## an α-In2Se3-type monolayer of In2S3, in a form that is polar, but stacked as AbBaC, on the polar form's lattice
DFT-PBEsol results
remark: not checked against measurements
energy relative to the polar form: 6.29 meV per 5-atom cell

## TiN(111), with a full layer of O in the places of the next N, after adsorbing 6.5 F per nm², surface area of 0.93 nm² per cell
r²SCAN+rVV10 results
remark: a rebuilt layer, which a real surface needn't reach
mean q_Bader(Ti) before modification, lifted surface Ti bonded to 3 added F atoms: 2.09 e
average Bader atomic charge after the modification, for lifted surface Ti bonded to 3 of the added F: 2.43 e
mean intact Ti–O back-bond length prior to modification for a raised surface Ti atom that binds 3 added F: 1.957 Å
average length of the intact Ti–O back bonds after surface modification (lifted surface Ti bonded to 3 added F): 2.056 Å